diamond cubic Si [Fd-3m], S on Si's site next to a vacancy of Si, charge +1, spin 1/2, about Cs symmetry, nucleus: Si with 4 Si at 2.35 to 2.36 Å, 5.89 Å from the atom with the most spin
functional: PBEsol on HSE06 geometries
atomic spin population (Voronoi partitioning): 0.015 electrons